formula & symmetry & system & functional & remark & result \\
\hline
Ru4Ni & Immm, orthorhombic & - & LDA & doubtful: it includes the strain energy of another functional's geometry & enthalpy of formation 0.13 eV per atom \\
ZnPt4Ni2Pd2 & Imm2 & on the lattice of MgPt4Ni2Pd2 & r2SCAN & - & average nearest-neighbor distance 2.652 Å; mean bond length between the Zn site and its 12 nearest neighbours 2.701 Å \\
Ca2ScRuO6 & C2/m, monoclinic & - & r2SCAN & - & largest on-site spin moment 2.060 μ_B \\
Rb2NaBi & P6_3/mmc, hexagonal & - & PET-MAD-S 1.6 (machine-learned potential) & without LO-TO splitting & highest Γ-point phonon frequency 134 cm-1 \\